N_O-H complex near the a-HfO$_{2}$/a-InGa$_{3}$Zn$_{2}$O$_{8}$ interface, 2.3 Å into the a-InGa$_{3}$Zn$_{2}$O$_{8}$ from interface 1 by HISS (remark: one site in one model; the passivant doesn't stay bonded at the defect; includes a wider rearrangement of the stack; its depth differs with its charge; the same calculation in HSE06 missed its lab check) -> (+6/+5) charge transition level above the VBM of amorphous InGa$_{3}$Zn$_{2}$O$_{8}$ 1.23 eV, (+5/0) charge transition level above the VBM of amorphous InGa$_{3}$Zn$_{2}$O$_{8}$ 2.46 eV
N substituting for O near the a-Al$_{2}$O$_{3}$/a-InGa$_{3}$Zn$_{2}$O$_{8}$ interface, z = 6.3 Å into a-InGa$_{3}$Zn$_{2}$O$_{8}$ (z = 0 at interface 1), bonding neighbors: 1 Ga, 2 In, 1 Zn by HSE (remark: one site in one model; a metastable level; the glass itself may hold the carrier; this method missed its lab check) -> (0/-1) charge transition level above the VBM of amorphous InGa$_{3}$Zn$_{2}$O$_{8}$ 1.99 eV, conduction band minimum of amorphous InGa$_{3}$Zn$_{2}$O$_{8}$ minus the (0/-1) charge transition level 0.87 eV, (0/-1) charge transition level above the VBM of amorphous Al$_{2}$O$_{3}$ 1.77 eV, conduction band minimum of amorphous Al$_{2}$O$_{3}$ minus the (0/-1) charge transition level 3.67 eV